Calculated properties

According to rev-vdW-DF2, the zinc tin oxide ZnSnO2 (P4mm) has a conduction-band effective mass of 0.34 m₀.
According to DFT (PBE), the lithium scandium yttrium sulfide Li2ScYS4 (C2/m) (on the lattice of Li2ScBiS4) has a conduction-band effective mass of 0.58 m₀.
According to DFT (PBE), YSc6InN8 (C2/m) (at 12 GPa) has a conduction-band effective mass of 0.26 m₀.
At the mBJ level, ScGaAl2N4 (Pm) (-0.8% biaxial strain in the (001) plane) shows a conduction-band effective mass of 0.38 m₀.
At the DFT (PBE) level, ZnPtO3 (Cmcm) (at 2 GPa) shows a conduction-band effective mass of 0.99 m₀.
According to DFT (PBEsol), the yttrium scandium indium nitride Y3Sc2InN6 (Cm) (+1.5% shear strain between [100] and [010]) (remark: doubtful) has a conduction-band effective mass of 0.34 m₀.
According to DFT (PBE), B1 lead selenide (+1.6% biaxial strain in the (001) plane, other dimensions held) has a conduction-band effective mass of 0.14 m₀. Experiment gives unstrained PbSe (Fm-3m) an electron mass of 0.07 m_e (300 K).
According to PBE+D3(BJ), the mercury gallium vanadium oxide Hg4GaVO8 (F222) (+5.4% shear strain between [001] and [010]) (remark: doubtful: the differences between the cells may be largely numerical noise or rounding) has a conduction-band effective mass of 0.43 m₀.
According to rev-vdW-DF2, the zinc lead sulfide ZnPbS2 (P-6m2) (remark: doubtful) has a conduction-band effective mass of 0.22 m₀.
According to DFT (PBE), TaYBr2Cl6 (P1) (+1% uniaxial strain along [001]) has a conduction-band effective mass of 2.21 m₀.
According to DFT (PBE), GeZr2O6 (C2) (+0.5% uniaxial strain along [001]) has a conduction-band effective mass of 0.72 m₀.
At the DFT (PBEsol) level, matlockite (PbFCl) (at 4 GPa) shows a conduction-band effective mass of 0.39 m₀.
At the DFT (PBEsol) level, the lanthanum scandium indium oxide LaScIn2O6 (R32) shows a conduction-band effective mass of 0.51 m₀.
According to DFT (PBE), the strontium aluminum titanium oxide SrAl2TiO6 (P4/mmm) has a conduction-band effective mass of 0.95 m₀.
At the DFT-LDA level, potassium thioantimonate (I-43m) shows a conduction-band effective mass of 0.45 m₀.
At the DFT-LDA level, Cu2SnWO6 (R-3) shows a conduction-band effective mass of 0.91 m₀.
According to DFT (PBEsol), cesium silver indium chloride double perovskite (Fm-3m) (+1% uniaxial strain along [111]) has a conduction-band effective mass of 0.26 m₀.
According to revPBE, the cesium potassium fluoride CsKF2 (R-3m) has a conduction-band effective mass of 0.47 m₀.
At the DFT (PBE) level, a two-dimensional structure of Sn3Se4S2 (+2% uniaxial strain in its plane, at right angles to a shortest lattice vector, other dimensions held) shows a conduction-band effective mass of 0.36 m₀.
At the DFT (PBEsol) level, α-boron suboxide (-4.5% uniaxial strain along [0001], other dimensions held) shows a conduction-band effective mass of 0.34 m₀.
According to PW91, hexagonal lanthanum oxysulfide (+2.4% uniaxial strain along [0001]) (remark: doubtful) has a conduction-band effective mass of 1.21 m₀.
At the DFT-LDA level, the aluminum gallium phosphide AlGaP2 (P3m1) shows a conduction-band effective mass of 0.27 m₀.
According to DFT (PBEsol), Mg6SeTe5 (Cm) has a conduction-band effective mass of 0.17 m₀.
According to DFT-LDA, In2AlSb3 (I-4m2) (remark: doubtful: the gap is so narrow that the bands may be inverted) has a conduction-band effective mass of 0.02 m₀.
At the DFT-LDA level, KBiO2 (R-3m) shows a conduction-band effective mass of 0.34 m₀.
At the DFT (PBEsol) level, SnSi6C7 (R3m) (-1.5% uniaxial strain along [0001]) shows a conduction-band effective mass of 0.39 m₀.
According to DFT (PBEsol), thorium titanate (C2/c) (+1% uniaxial strain along [010], other dimensions held) has a conduction-band effective mass of 2.88 m₀.
At the DFT (PBE) level, the scandium indium nitride ScInN2 (C2/m) (+1.6% uniaxial strain along [001]) (remark: doubtful: the differences between the cells may be largely numerical noise or rounding) shows a conduction-band effective mass of 0.16 m₀.
According to DFT (PBEsol), ZrSi3C4 (P3m1) has a conduction-band effective mass of 0.23 m₀.
At the DFT (PBEsol) level, Lu2La2N3F3 (Pm) (+1% biaxial strain in the (001) plane) shows a conduction-band effective mass of 0.73 m₀.
At the DFT-LDA level, CdZnTe2 (R3m) (-1% biaxial strain in the (0001) plane) shows a conduction-band effective mass of 0.07 m₀.
At the DFT (PBE) level, the cadmium zinc tungsten oxide CdZnW2O8 (P2) (-1.5% biaxial strain in the (100) plane) shows a conduction-band effective mass of 1.87 m₀.